ωB97M-V/SMD//B3LYP-D4 run on the aqueous cleavage of the Ga-As bond of GaCl2(H2O)-AsH2 (a cluster model of GaAs) by acid hydrolysis with H3O⁺, 3 further explicit waters, etchant at 1 mol/L, hydrolysis (remark: this method missed its lab check; includes the metal's uptake of water; the metal may hold too few waters) finished: Gibbs energy of the intermediate relative to the separated reactants (with the bond whole and no new group other than water on the metal, 25 °C) = 25.4 kJ/mol
r2SCAN ΔSCF run on h-BN, pair made of a B antisite on the N site and O incorporated on the N sublattice (B_N–O_N), at the measured lattice, charge -1, atom: O with 3 B at 1.44 to 1.59 Å, part of the defect (remark: such values missed their lab check) finished: core-level O 1s binding-energy shift (relative to O on N's site at charge +1) = -2.56 eV, initial-state part of the O 1s shift (relative to O on N's site at charge +1) = -2.39 eV, final-state (screening) part of the O 1s shift (relative to O on N's site at charge +1) = -0.17 eV
LDA on r2SCAN+rVV10 geometries run on slab model of the monoclinic Hf₀.₅Zr₀.₅O₂ (1̄11) surface (P21/c, free-standing, 6 cation layers), Hf and Zr in alternate planes, with 2 H2O taken up on each face, doped with 1 La for Hf and 1 interstitial H per 44 Å² cell, dopants in the second cation layer at the face with the higher vacuum level before doping (remark: not checked against measurements; sensitive to the arrangement of H) finished: change on doping in the vacuum-level step (face with the higher vacuum level before doping minus face with the lower vacuum level before doping) = 0.23 eV
r2SCAN meta-GGA run on ZrO₂ (polar orthorhombic Pca2₁) doped with Sc on 12.5% of the cation sublattice and charge-balanced by vacancies on 3.12% of O sites, (111) layer under equibiaxial strain of 0%, one Zr₂₈Sc₄O₆₂ special quasi-random cell, domain-wall-free polarization reversal through the tetragonal phase (remark: the same calculation in r2SCAN+rVV10 missed its lab check; the polar phase is strongly distorted; real films switch at far lower fields) finished: intrinsic coercive field from the path's steepest slope (forward) = 4.5 MV/cm, intrinsic coercive field from the path's steepest slope (backward) = 3.6 MV/cm
PBE0-D3(BJ)//ωB97X-D3(BJ) run on gas-phase dissociation Fe(CO)4(PMe3) → Fe(CO)3(PMe3) + CO (remark: not checked against measurements; the double hybrid and the other functionals disagree; a ground state's spin is unsure) finished: bond dissociation energy at 0 K = 1.79 eV
r2SCAN meta-GGA run on amorphous Ga₂O₃, O atom (neighbours Ga at 1.83 Å (which has 4 O), Ga at 1.85 Å (4 O); 3.94 Å from the defect) at an O vacancy holding one H (charge -1; as H on metal; the missing O was bonded to 3 Ga; nearest metals Ga at 1.4 Å, Ga at 1.7 Å, Ga at 2.1 Å, Ga at 3.1 Å and Ga at 3.5 Å) (remark: not checked against measurements; a learned potential made the glass; metals trap two of the electrons; without the cell's charged background, about 0.2 eV higher per unit of positive charge; with the core hole its sign may differ) finished: initial-state O 1s binding-energy shift (relative to its element's mean in the defect-free film) = -0.38 eV, initial-state O 1s binding-energy shift (relative to the same atom without the defect) = -0.51 eV
HSE06 ΔSCF on r2SCAN+rVV10 geometries run on surface-fluorinated bixbyite Y₂O₃(111) (3.1 F_br/nm²), C atom (in C2H3O2; bonded to 3 H and C) of reacted acetic acid (split into C2H3O2 (on Y) and H (on O)), 0.52 nm⁻² coverage (remark: its lab check passed, but had no case like this; other products may be lower) finished: core-level C 1s binding energy (from the vacuum level of the adsorbate-free surface, calibrated to one measured line) = 290.46 eV
r2SCAN-D4/SMD//B3LYP-D4 run on oxidation of the Ge–Si bond in GeH₃-SiH₃ (a cluster model of SiGe) by aqueous H₂O₂ in the presence of HF, 3 additional explicit water molecules, 1 M preassociated etchant, stepwise oxidation (remark: this method missed its lab check; the change with temperature is unreliable; ωB97M-V's barriers for Ge and SiGe are far above those from measured etch rates) finished: log10 of the Eyring rate per bond in s⁻¹ (80 °C, 1 mol/L of preassociated etchant) = -2.5
optB88-vdW//rev-vdW-DF2 run on the reaction Al(CH3)Cl2* → AlCl2* + CH3* on Al/Ru-terminated RuAl(110) (remark: the same calculation in rev-vdW-DF2 missed its lab check) finished: activation barrier from the adsorbed reactant = 0.36 eV, energy of the transition state relative to the gas-phase reactant = -1.75 eV
r2SCAN meta-GGA run on GaSb (space group F4̄3m), Sb-site Si in the core of the 30° Sb-core Shockley partial, Burgers vector 1/6⟨112⟩, line along ⟨110⟩, glide plane (111), core structure: glide set, with its core atoms paired along the line, one defect per 17.3 Å of line finished: distance from Si to its nearest atom (at the core, charge -1) = 2.39 Å, Löwdin charge of Si (at the core, charge -1) = 0.01 e, distance of its best site from the core's centre (charge -1) = 1.2 Å, excess Voronoi volume of its best site in the clean core (charge -1) = 8.7 %
r2SCAN meta-GGA run on Ge (space group Fd3̄m), Pd_Ge at the perfect screw dislocation, Burgers vector 1/2⟨110⟩, line along ⟨110⟩, core structure: glide set, reconstructed with a double period, one defect per 16.1 Å of line finished: distance from Pd to its nearest atom (at the core, charge 0) = 2.43 Å, Löwdin charge of Pd (at the core, charge 0) = 0.35 e, distance of its best site from the core's centre (charge 0) = 2.9 Å, excess Voronoi volume of its best site in the clean core (charge 0) = 5.4 %
rev-vdW-DF2 run on CH₂CHCH adsorbed on the Al(CH₃)-precovered (5.9 nm⁻²), Al/Ir-terminated IrAl(110) surface, simulation cell of 1.02 nm² in the surface plane (remark: this method missed its lab check on clean surfaces) finished: formation energy (against CH4(g) and H2(g)) = 4.18 eV, change in adsorption energy from the clean surface (positive if weaker) = 1.38 eV
r2SCAN+rVV10 run on 5-atom Mn cluster on Ru(0001) covered by a full monolayer of H in fcc hollow sites, most stable isomer lying flat on the surface finished: shortest Mn-Mn distance within the cluster = 2.61 Å, shortest distance to a surface H atom = 1.95 Å, net Bader charge on the cluster = 2.64 e, net Hirshfeld spin moment on the cluster = 4.0 μB, adhesion energy against the free cluster frozen in this shape (positive if bound) = 10.37 eV
r2SCAN+rVV10 run on Cl–Si(100)(2×1) with one Si–Cl bond per dimer atom, Hf atom (in C13H17HfO; bonded to O and 10 C, and to Cl of the surface) of reacted Hf(MeCp)2Me(OMe) (split into C13H17ClHfO (with Cl from the slab, with no bond to the surface) and CH3 (on Si)), 0.42 nm⁻² coverage (remark: other products may be lower) finished: bond length Hf-O = 1.94 Å, shortest bond length Hf-C = 2.47 Å, longest bond length Hf-C = 2.58 Å, bond length Hf-Cl (to the surface) = 2.43 Å, height above the adsorbate-free surface's top heavy atom = 4.1 Å
RPBE run on Se impurity at the coincidence interface of (111)-oriented Cu and (0001)-oriented Ru, Γ = 1/0.72 atoms/nm², 13:12 interface supercell, twisted by 16.1°, Ru lattice strained -2.7% and -2.7% (remark: the same calculation in r2SCAN missed its lab check; an idealized interface, with no sites tried inside the Ru; the conductor would break within itself first) finished: Rice-Wang change in the work of separation per solute atom (negative if embrittling) (solute on the Cu fracture surface) = -1.57 eV
optB86b-vdW on r2SCAN geometries run on V₂N (space group P3̄1m), vacancy-assisted Na migration, substitutional on the V site, paired with a V vacancy, chemical potentials limited by the elemental phases or spontaneous vacancy formation, competing compounds neglected (remark: the same calculation in r2SCAN missed its lab check; diffusion in real samples may be far faster) finished: activation energy of diffusion with equilibrium vacancies (V-rich) = 5.18 eV, activation energy of diffusion with equilibrium vacancies (N-rich) = 3.53 eV